When SnSi4Ge5 (Cm, #8) is calculated with HSE06@PBE, the calculated largest energy gap near the Fermi level is 0.857 eV and the calculated ε(lowest unoccupied) − ε(highest occupied) is 0.857 eV.
When Sn12Si7Ge (Pm, #6) is calculated with GGA-PBE, the calculated energy band gap is 0.00 eV.